First-principles data

HSE06 (partly with r²SCAN force constants) + T-matrix run on alpha-Al2O3, Sn substitutional on Al (SnAl), charge -1 (remark: not checked against measurements; the defect's scattering is probably a little low; a weak resonance can come from the cell's size) finished: resonant phonon-scattering frequency = 3.4 THz
HSE06 on r²SCAN+rVV10 geometries run on monoclinic (P21/c) HfO2 with Ba on 6.25% of the cation sites and compensating vacancies on 3.12% of the O sites, clamped to the polar phase's (001) plane at 0% biaxial strain, in its own lowest orientation, one quasi-random Hf30Ba2O62 cell (remark: not checked against measurements) finished: theoretical band gap (counting any defect levels) = 4.99 eV
r²SCAN run on melt-quenched amorphous InGaZnO4 (quench rate 270 K/ps), O atom (bonded to 2 In, 1 Ga and 1 Zn; 3.05 Å from the defect) at interstitial H (charge -1; as H on metal; nearest metals Zn at 1.6 Å, In at 1.9 Å, Zn at 2.9 Å, In at 3.1 Å and Ga at 3.2 Å) (remark: such values missed their lab check; a learned potential made the glass; usually not the lowest form at this charge; the sign means little, as η is near 1) finished: quadrupole coupling C_Q of ¹⁷O = 3.08 MHz, field-gradient asymmetry η = 0.90
HISS run on one H atom captured in an O vacancy in a-InGaZnO_x (In:Ga:Zn = 5:1:6) (remark: a learned potential made the glass; not checked against measurements; leaves out levels buried in the valence band; some of its traps are shallow in r2SCAN, and may ionise in a larger cell) finished: standard deviation over sites of the filled Kohn-Sham defect level (charge -1) = 0.35 eV
ωB97M-V//r²SCAN+rVV10 run on adsorbate-free m-HfO2(-111), etch step CF4(g) → CF3 (on 1 O) + F (on 1 Hf) (CF4 breaking its C-F bond), 1.31 nm² cell (remark: not checked against measurements) finished: activation barrier (from the adsorbed state) = 2.27 eV, transition-state energy (relative to the separated reactants) = 1.85 eV, reverse barrier = 4.09 eV, overall barrier (largest rise from any state to a later one) = 2.27 eV
transition-state theory on optB88-vdW//r²SCAN+rVV10 run on bare Cu(111), reaction Ru(EtCp)2 → C14H17Ru* + H* (by C-H scission; Ru(EtCp)2 = bis(ethylcyclopentadienyl)ruthenium) at a full inhibitor layer of benzenethiol (bound by PhSH → C6H5S* + ½ H2; 5.4 per nm²), less one molecule per cell,, 1.48 nm² cell, gas at 10 Pa (remark: not checked against measurements; an unconfirmed saddle; the inhibitors move aside, over an unknown barrier; with estimated vibrations) finished: Arrhenius activation energy of the reaction from the adsorbed state (250 °C) = 2.71 eV, log10 of the rate constant of the reaction from the adsorbed state in s⁻¹ (250 °C) = -12.3, log10 of the reverse rate constant in s⁻¹ (250 °C) = 11.3, log10 of the reaction probability per collision (250 °C) = -24.4
ωB97M-V//PBE0-D3(BJ) run on gas-phase reaction Ti(OtBu)4 + HF → TiF(OtBu)3 + tBuOH (remark: not checked against measurements) finished: reaction enthalpy at 298 K = -41.1 kJ/mol, Gibbs energy of reaction at 298 K and 1 bar = -50 kJ/mol, Gibbs energy of reaction at 500 K and 1 bar = -59 kJ/mol, Gibbs energy of reaction at 700 K and 1 bar = -68 kJ/mol
LC-ωPBE-D3(BJ)/SMD//B3LYP-D4 run on Si-N bond-breaking step in wet etching of SiCN (modeled by the Si(NH2)3-N(CH3)2 cluster) by liquid water, 3 further explicit waters, in pure water, associative path (remark: this method missed its lab check; ωB97M-V's Si-N barriers are far below those from measured etch rates) finished: Gibbs energy barrier at 25 °C (largest rise from the reactants or any minimum reached first) = 50.9 kJ/mol, log10 of the Eyring rate per bond in s⁻¹ (25 °C, in pure water) = 3.9
harmonic transition-state theory on r²SCAN+rVV10//rev-vdW-DF2 run on the reaction Si2H6* → SiH3SiH2* + H* on Mo(110) precovered with 5.3 Cl per nm², 1.12 nm² cell (remark: the same calculation in rev-vdW-DF2 missed its lab check on clean surfaces' barriers) finished: log10 of the reaction probability per collision from the gas (300 °C, if the layer doesn't block it) = 0.0
r²SCAN run on a-In–Ga–Zn–O with cation ratio In:Ga:Zn = 4:1:1, Zn atom (bonded to 4 O; 2.83 Å from the defect) at interstitial H (charge -1; as H on metal; nearest metals In at 1.8 Å, In at 2.1 Å, Zn at 2.2 Å, Zn at 2.8 Å and Ga at 3.0 Å) (remark: not checked against measurements; a learned potential made the glass; the structure isn't a minimum in HSE06; usually not the lowest form at this charge; without the cell's charged background, about 0.2 eV higher per unit of positive charge; with the core hole its sign may differ) finished: initial-state Zn 1s binding-energy shift (relative to its element's mean in the defect-free film) = -0.25 eV, initial-state Zn 1s binding-energy shift (relative to the same atom without the defect) = 0.02 eV
r²SCAN-D4//ωB97X-D3(BJ) run on gaseous FeI(CO), name: carbonyliodoiron (remark: not checked against measurements) finished: vertical ionization energy = 8.37 eV, adiabatic ionization energy = 8.43 eV, adiabatic electron affinity = 1.51 eV
r²SCAN-D4//ωB97X-D3(BJ) run on gaseous SnH2Me, name: dihydrido(methyl)tin (remark: not checked against measurements) finished: vertical ionization energy = 8.00 eV, adiabatic ionization energy = 7.22 eV, vertical electron affinity = 1.02 eV, adiabatic electron affinity = 1.67 eV, anion vertical detachment energy = 2.05 eV
HSE run on C in Fd-3m, Cu at a substitutional site (CuC), net spin 2 μB at charge -1 and 1 μB at charge -2 finished: mass-weighted displacement ΔQ between the charge states (-1/-2) = 0.74 amu^½ Å, largest displacement of an atom between the charge states (-1/-2) = 0.07 Å
HSE run on monoclinic (P21/c) ZrO2 with Gd on 6.25% of the cation sites, Ge on 3.12% of the cation sites and compensating vacancies on 1.56% of the O sites, stress-free, one quasi-random Zr29Gd2GeO63 cell finished: mean static permittivity (at fixed strain) = 19.4, lowest principal static permittivity (at fixed strain) = 16.6, middle principal static permittivity (at fixed strain) = 19.9, highest principal static permittivity (at fixed strain) = 21.5
a collision-limit estimate on PBE0-D3(BJ) with Lindemann falloff run on gas-phase reaction WOF4 → WF4 + O (remark: not checked against measurements; the products need a change of spin) finished: log10 of an upper bound on the rate constant in s⁻¹ (300 °C, in 100 Pa of N2) = -44.8
r²SCAN+rVV10 run on palladium cluster (n = 3) on a bare theta-phase TaN(0001) substrate with an tantalum-terminated surface, lowest form found, unreacted with the surface (remark: this method missed its lab check; the program warned about an electronic state; the slab's magnetism may be an artefact; this method wrongly makes the bulk metal magnetic) finished: energy per atom relative to the bulk metal = -0.99 eV
optB88-vdW//PBE0-D3(BJ) run on the gas-phase reaction BH2F → BF + H2 (remark: not checked against measurements) finished: reaction enthalpy at 298 K = 207.0 kJ/mol
r²SCAN+rVV10//rev-vdW-DF2 run on SiIN(C(CH3)(NCH3))(CH3) adsorbed on the nickel-terminated (100) surface of δ-phase Ni2Si (indexed with b < a < c) (remark: the same calculation in rev-vdW-DF2 missed its lab check; an adsorbate has partly split) finished: formation energy (against CH4(g), NH3(g), SiH4(g), HI(g) and H2(g)) = 0.94 eV
rev-vdW-DF2 run on H/Si(110) (H-capped everywhere but the reacting site), band of the umbrella of SiH3 bonded to Si (one mode per cell) at the reacting site after the step SiH4(g) → SiH3* + H* (at two bonded surface atoms (bare Si and bare Si)), 1.3 nm² cell (remark: the product may have lower forms) finished: harmonic wavenumber = 837 cm-1
rev-vdW-DF2 run on Ru(0001) (clean), band of the rock of CH3 bonded to N (mixed with the antisymmetric deformation of CH3 bonded to N; the highest in wavenumber of 4 such; 4 modes per cell) at the reacting site after the step Hf(NMe2)4 → Hf(NMe2)3* + NMe2*, 1.0 nm² cell (remark: not checked against measurements; the product may have lower forms) finished: infrared intensity (per cell, field normal to the surface) = 9.2 km/mol
RPBE ΔSCF on r²SCAN+rVV10 geometries run on bare RuAl (110) substrate, N atom (in C4H11NSi; bonded to 2 C and Si, and to Al of the surface) of reacted SiH3(NEt2) (split into C4H11NSi (on Al and Ru) and 2 × H (on Ru)), coverage 1.00 per nm² (remark: its lab check passed, but had no case like this; other products may be lower) finished: core-level N 1s binding energy (from the Fermi level, calibrated to one measured line) = 398.41 eV
B2GP-PLYP-D3(BJ)//ωB97X-D3(BJ) run on gas-phase dissociative ionization e⁻ + Zr(NH2)(NMe2) → Zr(NH2) + NMe2⁺ + 2 e⁻ (remark: not checked against measurements; a ground state's spin is unsure; spin-contaminated; the ion is taken intact, though it has a lower isomer) finished: thermochemical threshold energy at 0 K = 12.67 eV
r²SCAN+rVV10 run on phosphosilicate glass with one P to eight Si (modelled as Si32P4O74), reaction P-O + NH3 → P-NH2 + H-O of one molecule with one P-O bond, at one 1.58 Å bond picked for a low product, with the attacked P bonded to 4 O, and the leaving O to 1 P and 1 Si at an angle of 147° to the bond (remark: not checked against measurements; the glass is a bond-switching model; other bonds change too) finished: energy of the molecule beside the bond before it reacts (relative to the free gas and the empty glass) = -0.52 eV
PBEsol on HSE06 geometries run on β-Si3N4 in P63/m, Mg on Si's site next to interstitial H, charge 0, spin 1/2, about Cs symmetry, nucleus: H with 1 N at 1.03 Å and 1 Mg at 2.12 Å, part of the defect, 3.75 Å from the atom with the most spin finished: isotropic ¹H hyperfine coupling a = -0.04 MHz, axial ¹H hyperfine coupling b (A∥ = a + 2b) = 0.81 MHz, net spin on the atom (in its Voronoi cell) = 0.000 electrons